Simulation summary

Calculations on a shorted capacitor of polar (Pca21) Hf0.5Zr0.5O2 (001) between Mo(110) electrodes (8 cation planes thick, ordered alloy, bcc Mo strained to fit the film, abrupt single-domain model, polarization counted from cubic fluorite, with Nb in place of all the outermost cations and 1/2 O added for each outermost cation at its top interface, polarized toward the top interface) with TASK on r2SCAN+rVV10 geometries (remark: not checked against measurements) yield an E⊥ in the film (normal to the film plane, negative if opposing P) of 1.1 MV/cm.
With RPBE on r2SCAN+rVV10 geometries, we obtain for a short-circuited Ir(111)/Hf0.5Zr0.5O2(111)/Ir(111) capacitor with the film in the ferroelectric Pca2_1 phase (tFE = 10 cation layers, ordered alloy, Ir (FCC) strained to match the FE, single domain, abrupt metal/FE interfaces, P = 0 for cubic fluorite) (remark: not checked against measurements) an E⊥ in the film (normal to the film plane, negative if opposing P) of 0.5 MV/cm.
Calculations on an MFM capacitor at V = 0 (film: Pca21 Hf0.5Zr0.5O2 (001), both electrodes: IrO2 (100) with O termination) (8 cation planes thick, ordered alloy, rutile IrO2 strained to fit the film, abrupt single-domain model, polarization counted from cubic fluorite, with 1 O removed for each outermost cation at its top interface, polarized away from the top interface) with PBEsol on r2SCAN+rVV10 geometries (remark: not checked against measurements; an electrode reconstructed) yield an E⊥ in the film (normal to the film plane, negative if opposing P) of -4.9 MV/cm.
With PBEsol on r2SCAN+rVV10 geometries, we obtain for an MFM capacitor at V = 0 (film: Pca21 HfO2 (001), both electrodes: TaC (111) with C termination) (8 cation planes thick, rock-salt TaC strained to fit the film, single domain, polarization counted from cubic fluorite) (remark: not checked against measurements; an electrode reconstructed; an interface reacted) an E⊥ in the film (normal to the film plane, negative if opposing P) of 4.8 MV/cm.